DFT results

Formula	Case	Functional	Remark	Valence band offset relative to the wurtzite phase (anion-aligned) [eV]	CBO with respect to the wurtzite phase (anion-aligned, positive if higher than in wurtzite) [eV]
layered hexagonal (held flat) GaN with Dy on 25% of the cation sites	stress-free, one quasi-random Ga36Dy12N48 cell	HSE06 on r2SCAN+rVV10 geometries	not checked against measurements; 4f levels left out	0.73	-0.15
rock salt-type Ga0.75Sc0.25N:Y (2.08% of cations)	stress-free, one quasi-random Ga35Sc12YN48 cell	HSE06 on r2SCAN+rVV10 geometries	not checked against measurements	0.58	-0.41
zb-GaN supercell whose cation sublattice is 8.33% zinc and whose anion sublattice is 8.33% oxygen	stress-free, one quasi-random Ga44Zn4N44O4 cell	HSE06 on r2SCAN+rVV10 geometries	not checked against measurements	0.03	-0.16
Al0.83Sc0.17N in the flat-layer P6_3/mmc-type hexagonal structure (planarity imposed), 4.17% of cation sites occupied by Gd	stress-free, one quasi-random Al38Sc8Gd2N48 cell	HSE06 on r2SCAN+rVV10 geometries	not checked against measurements; 4f levels left out	1.30	-0.27
layered hexagonal AlN (layers constrained to be planar) co-doped with 4.17% Ti on the cation sublattice and 4.17% C on the anion sublattice	stress-free, one quasi-random Al46Ti2C2N46 cell	HSE06 on r2SCAN+rVV10 geometries	not checked against measurements	1.06	-0.28
layered hexagonal AlN alloyed with Mg and Sn (12.5% and 12.5% of the cation sublattice, respectively), flat layers imposed	stress-free, one quasi-random Al36Mg6Sn6N48 cell	HSE06 on r2SCAN+rVV10 geometries	not checked against measurements	0.42	0.58
B3-type GaN with Sc at 37.5% cation-site occupancy	stress-free, one quasi-random Ga30Sc18N48 cell	HSE06 on r2SCAN+rVV10 geometries	not checked against measurements	-0.18	-0.14
B3-type AlN with Y at 8.33% cation-site occupancy	stress-free, one quasi-random Al44Y4N48 cell	HSE06 on r2SCAN+rVV10 geometries	not checked against measurements	0.09	-0.92
B3-type GaN with Sc at 41.7% cation-site occupancy	stress-free, one quasi-random Ga28Sc20N48 cell	HSE06 on r2SCAN+rVV10 geometries	not checked against measurements	-0.20	-0.14
rock salt Al0.67Sc0.33N with compensating vacancies on 2.08% of the cation sites and compensating vacancies on 2.08% of the N sites	stress-free, one quasi-random Al31Sc16N47 cell	HSE06 on r2SCAN+rVV10 geometries	not checked against measurements	0.35	0.60
Mg+Sn co-substituted rocksalt AlN (cation-site fractions: 4.17% Mg, 4.17% Sn)	stress-free, one quasi-random Al44Mg2Sn2N48 cell	HSE06 on r2SCAN+rVV10 geometries	not checked against measurements	0.71	0.99
layered hexagonal (held flat) ZnO with uncompensated vacancies on 4.17% of the O sites	stress-free, Zn48O46 cell	HSE06 on r2SCAN+rVV10 geometries	not checked against measurements	0.53	0.13